{"compound": "NaLiSiB3", "space_group": "P-3m1", "method": "r²SCAN", "formation energy [eV/atom]": -0.09}
{"compound": "Co3NiSi8", "space_group": "Pm-3m", "method": "DFT-LDA", "atomic volume [Å3/atom]": 12.3}
{"compound": "Bi12MnGa11O48", "space_group": "Cmmm", "method": "HSE", "remark": "the magnetic order is undecided", "highest magnetic moment on any atom [μ_B]": 2.74, "net magnetization [T]": 0.04}
{"compound": "Li3AgAu2Ga6O12", "space_group": "P-31m", "method": "r²SCAN", "formation energy [eV/atom]": -1.78}
{"compound": "alpha-HgI2", "method": "HSE06+D3", "formation energy [eV/atom]": -0.36, "experiment": "formation enthalpy -105.4 kJ/mol, or -0.3641 eV/atom (α (red, tetragonal), 298.15 K)"}
{"compound": "NaTl2CrF6", "space_group": "Fm-3m", "method": "r2SCAN+U", "atomic volume [Å3/atom]": 14.9}
{"compound": "Cs2AgVTe4", "space_group": "Fddd", "method": "r2SCAN+rVV10", "crystallographic density D_x [g/cm³]": 4.99, "E_hull (compound itself excluded from the hull) [meV atom⁻¹]": 20, "cohesive energy of the solid [eV/atom]": 3.19}
{"compound": "ScGaW3O12", "space_group": "P213", "method": "GGA-PBEsol", "bulk modulus [GPa]": 42}
{"compound": "SiO2", "space_group": "C2/m", "system": "(001) surface", "method": "r²SCAN", "IP [eV]": 8.44, "experiment": "SiO2 (amorphous): ionisation energy 9.4 eV"}
{"compound": "Ru2Pd", "space_group": "P-3m1", "method": "r²SCAN", "G [GPa]": 108, "modulus of elasticity in tension [GPa]": 285}
{"compound": "Ti13Re3Pt16N6", "space_group": "Pm-3m", "system": "(110) surface", "method": "r²SCAN", "surface energy σ [J m-2]": 2.30}
{"compound": "Ba3CdRu2O9", "space_group": "P63/mmc", "method": "r²SCAN", "crystallographic density D_x [g/cm³]": 6.62, "E_hull (compound itself excluded from the hull) [meV atom⁻¹]": -42, "cohesive energy of the solid [eV/atom]": 5.10}